Calculated properties

1. clean Ru(0001) surface, reaction [C4H9O3Si]H* + RuO4 → [C4H9O3Si]RuO3(OH)* at a full inhibitor layer of butyltrihydroxysilane (bound by Si(nBu)(OH)3 → SiC4H11O3* + ½ H2; 5.1 per nm²), less one molecule per cell,, 1.57 nm² periodic slab, gas held at 10 Pa: transition-state theory on rev-vdW-DF2//r2SCAN+rVV10 (remark: not checked against measurements; from a constrained structure, not a true saddle; the reference layer relaxed to a lower form; the top may be a constrained point on the way into the layer; with estimated vibrations) log10 of the reaction probability per surface collision at 250 °C 0.0
2. clean Co(0001) surface, reaction C4H7O* + H2 → butanal + H* at a full inhibitor layer of butanal (bound by butanal → C4H7O* + ½ H2; 6.1 per nm²), 1.47 nm² periodic slab, gas held at 10 Pa: transition-state theory on rev-vdW-DF2//r2SCAN+rVV10 (remark: r2SCAN+rVV10 missed its lab check on layers' densities and losses; a higher saddle may lie on the way; an upper limit; the reference surface relaxed to a lower form; the surface rearranged as it relaxed) log10 of the reaction probability per surface collision at 250 °C -3.8